DFT results

Q: What does DFT-r2SCAN give for Nb₄Cr₅MnFe₂ (Amm2)?
A: The number of electrons in occupied 4d states per Nb atom is 4.3, the centre of gravity of the occupied Nb 4d states with respect to the Fermi energy is -2.19 eV, the number of electrons in occupied 3d states per Cr atom is 5.2, the centre of gravity of the occupied Cr 3d states with respect to the Fermi energy is -2.02 eV, the number of electrons in occupied 3d states per Mn atom is 5.7 and the centre of gravity of the occupied Mn 3d states with respect to the Fermi energy is -2.40 eV.

Task: estimate the DFT-r2SCAN result for YPd4In2Al (R-3m).
Answer: number of electrons in occupied 5p states per In atom 2.2, centre of gravity of the occupied In 5p states with respect to the Fermi energy -3.23 eV, number of electrons in occupied 3p states per Al atom 2.0 and centre of gravity of the occupied Al 3p states with respect to the Fermi energy -4.06 eV